Simulation summary

DFT (r2SCAN) run on Ag2InAlO4 (space group P-3m1) finished: cell volume per atom = 13 Å³ per atom
DFT (r2SCAN) run on Ba₂La₂ZnW₂O₁₂ (space group R3̄) finished: cell volume per atom = 14 Å³ per atom
hybrid DFT (HSE06) run on Li₂CdTiO₄ (space group I4̄2m) finished: cell volume per atom = 12 Å³ per atom
DFT (r2SCAN) run on SrAg₄Ge₂ (space group Cmmm) finished: cell volume per atom = 20 Å³ per atom